crystal & space group & system & method & remark & result \\
\hline
Ta6RhPt5 & Immm & (001) surface, 11.8 Å film & PET-OMat-S (machine-learned potential) & - & surface energy 2.5 J/m2 \\
Pd5Sn & R32 & - & SevenNet-l3i5 (machine-learned potential) & - & G$_{H}$ 35.05 GPa; Young's modulus E in the Hill approximation 97.98 GPa; C$_{11}$ 210.5 GPa; C$_{12}$ 148.4 GPa; C$_{13}$ 119.7 GPa; C$_{33}$ 238.4 GPa \\
Ga$_{2}$AlP$_{2}$Sb & Cm & - & MACE-MPA-0+D3(BJ) (machine-learned potential) & - & K$_{0}$ 78 GPa \\
Al$_{4}$Zr$_{4}$Te$_{3}$Se & I4mm & - & r2SCAN & - & E$_{f}$ -0.3 eV atom⁻¹ \\
Ti5Sb & Cmmm & (010) surface, 6.5 Å film & r²SCAN+SOC & - & vacuum work function 4.6 eV \\
Ba$_{2}$Au$_{6}$Ge$_{3}$ & P$\bar{6}$2m & - & PBEsol & without LO-TO splitting & highest phonon wavenumber at q = 0 (without LO–TO splitting) 194 cm^-1 \\
TiNbMo$_{4}$Ru$_{2}$ & R$\bar{3}$m & (11$\bar{2}$0) face, film thickness 4.4 Å & PBEsol & - & surface energy 2.6 J/m2 \\
BaMg$_{2}$As$_{2}$ & I4/mmm & (100) face, film thickness 8.6 Å & PBEsol & - & electron affinity χ 3.4 eV \\
CoRh$_{4}$ & I4/m & - & PBEsol+DMFT & - & highest long-lived on-site d-electron moment in the paramagnetic (PM) phase 1.022 μ_B; largest instantaneous d-shell magnetic moment 1.763 μ_B; m*/m$_{band}$ 1.742 \\
Na$_{2}$MnSiSe$_{4}$ & P$\bar{4}$ & - & LDA & - & largest single-site spin moment (m$_{max}$) 4.609 μ_B \\
VIrCoGa & F$\bar{4}$3m & platinum atom occupying a cobalt lattice site (Pt$_\text{Co}$), substitution level 1/8 & r²SCAN+rVV10 & - & density of electronic states g(E) within roughly 0.4 eV on either side of the Fermi level 0.436 states/eV per atom; spin polarization near E$_{F}$ 85.23 %; net spin magnetisation per cell 17 μ_B; largest single-site spin moment (m$_{max}$) 1.681 μ_B \\
ordered CsCl$_{0.75}$Br$_{0.25}$ & Cmmm & selenium atom occupying a chlorine lattice site (Se$_\text{Cl}$) (site 2 of 2), substitution level 1/12 & HSE06 & - & calculated largest E$_{g}$ near the Fermi energy 2.689 eV; calculated E$_{gap}$ (HOMO-LUMO) 1.641 eV; net spin magnetisation per cell 1 μ_B; largest single-site spin moment (m$_{max}$) 0.875 μ_B \\
IrCu$_{7}$ & P4/mmm & neutral copper vacancy (V$_\text{Cu}$) (site 2 of 4), 32-atom supercell & PBEsol & - & density of electronic states g(E) within roughly 0.4 eV on either side of the Fermi level 0.630 states/eV per atom \\
RuNi$_{4}$ & Immm & (010) face, film thickness 5.3 Å & PET-OMat-S (machine-learned potential) & - & surface energy 2.5 J/m2 \\
HfFeNi$_{4}$ & R3m & - & PET-OMat-S (machine-learned potential) & - & atomic volume 13 Å^3/atom \\
1T-TiTe2 & P-3m1 & Zr substituting for Ti, 1 in 9 & HSE06+D3(BJ) & - & density of electronic states g(E) within roughly 0.4 eV on either side of the Fermi level 0.309 states/eV per atom \\
TiSTe & P2/m & iodine atom occupying a tellurium lattice site (I$_\text{Te}$), substitution level 1/8 & LDA & - & density of electronic states g(E) within roughly 0.4 eV on either side of the Fermi level 0.498 states/eV per atom \\
CuInSiO4 & Imma & Bi substituting for Si, 1 in 6 & r²SCAN+D3(BJ) & doubtful: it includes the strain energy of another functional's geometry & substitution energy 4.5 eV \\
NbPt$_{3}$Ni$_{8}$ & P3m1 & neutral boron interstitial (B$_\text{i}$), relative to the pure elements, supercell of 36 atoms & PBEsol & - & formation energy E$_{f}$ 0.3 eV \\
Ni3Si & Pm-3m & Pt substituting for Ni, 1 in 24 & r2SCAN & - & substitution energy 0.1 eV \\
Ca$_{4}$Ag$_{4}$Bi$_{3}$Sb & Pm & - & PBEsol & - & E$_{f}$ -0.6 eV atom⁻¹ \\
Hg$_{2}$Mg$_{3}$STe$_{4}$ & Cm & - & PBEsol & - & calculated band gap E$_{g}$ 0.0 eV \\
ScSi$_{2}$NbO$_{8}$ & I$\bar{4}$ & neutral fluorine interstitial (F$_\text{i}$), relative to the pure elements, supercell of 48 atoms & SevenNet-0 (machine-learned potential) & - & formation energy E$_{f}$ 0.8 eV \\
MnS$_{2}$ & - & arsenic atom occupying a sulfur lattice site (As$_\text{S}$) in a sheet, substitution level 1/24 & r2SCAN & - & cell parameter a 3.354 Å; thickness between the outermost atoms 2.885 Å; ⟨d$_{NN}$⟩ (dopant site, 3-fold coordination) 2.485 Å; relative change in area per atom -0.619 % \\